Simulation summary

compound; symmetry; case; functional; result
rhombohedral Cr4V3; R3m; (11-20) slab, 4.0 Å film; DFT (PBEsol); DOS near EF (about ±0.2 eV) 1.485 states/eV per atom
cubic CuFeHf2; Fm-3m; (110) slab, 4.5 Å film; r²SCAN+rVV10; "DOS near EF (about ±0.2 eV) 0.946 states/eV per atom; spin polarization near EF -22.13 %; largest on-site spin moment 1.740 μ_B"
tetragonal Zr3HfCN3; P4mm; -; DFT (r2SCAN); DOS near EF (about ±0.2 eV) 0.288 states/eV per atom
trigonal MoTa5; P-3m1; (10-10) slab, 8.0 Å film; DFT (PBEsol); DOS near EF (about ±0.2 eV) 1.269 states/eV per atom